According to HSE, Hf2Ti2AsSb (I4mm) has a D(E) averaged from about 0.4 eV below to about 0.4 eV above E_F of 0.435 states/eV per atom.
At the r²SCAN level, SrRhP (P-6m2) (remark: doubtful) shows a mean Fermi velocity ⟨v_F⟩ of 3.656 10⁵ m/s.